Calculations on hafnium monosilicide (HfSi) (Cmmm, orthorhombic) with PBE yield a density of 9.708 g cm⁻³, a mean nearest-neighbor separation of 2.721 angstrom, an a-axis length of 3.894 angstrom, a length of lattice vector b of 4.772 angstrom, a c-axis length of 3.802 angstrom and a mean Hf-site bond distance (CN = 12) of 2.951 angstrom. As measured, HfSi (Pnma) has a density of 10.28 g/cm³ (X-ray).
With rev-vdW-DF2, we obtain for ScGe2SbS5 (P3m1) a computed direct gap Eg,dir of 0.840 eV.